Calculated properties

* Ag₂Pd₃Sb (Cmmm, #65): OFR2 mean atomic volume 16.4 Å3/atom
* AlMo₄Ti (C2/m, #12), +1.5% uniaxial strain along [001]: LDA mean density of states in a window of roughly ±0.2 eV centred on EF 0.834 states/eV per atom